| Formula | Symmetry | Functional | Remark | Energy of mixing from BiNbTe4 and BiNbSe4 in the Pmn21 structure [meV/atom] |
|---|---|---|---|---|
| Bi2Nb2TeSe7 | Pm | LDA | doubtful: it includes the strain energy of another functional's geometry | 0.218 |